DFT results

Calculations on Mg2Ge2P3As in Pm (uniaxially strained by -1% along [001]) with SevenNet-0 (machine-learned potential) yield an atomic volume of 23.5 Å³ per atom.